Computed values

BiZnPTe (No. 166) by HSEsol => calculated E$_{gap}$ 0.84 eV
LaZn$_{4}$ (No. 63) by SCAN+rVV10 => calculated E$_{gap}$ 0.00 eV
Ba$_{2}$PtNi$_{3}$ (No. 166) by WC => near-Fermi-level density of states (DOS, window half-width ≈ 0.2 eV) 0.550 states/eV per atom
CuAgC4N6 (Amm2) by GAM => calculated E$_{gap}$ 2.46 eV